Simulation summary

| Formula | System | Functional | Remark | (+2/+1) charge transition level above the VBM of amorphous InGaZnO4 [eV] |
|---|---|---|---|---|
| interstitial O near the interface of amorphous SiO2 on amorphous InGaZnO4 | 4.7 Å into the amorphous InGaZnO4 from interface 1, bonded to 1 In + 1 O + 1 Zn at charge +2, bonded to 1 Ga + 1 In + 1 Zn at charge -2 | TASK | one site in one model; one charge is only metastable; the glass itself may hold the carrier; not converged with the cell's size; its depth differs with its charge; the same calculation in HSE06 missed its lab check | -0.45 |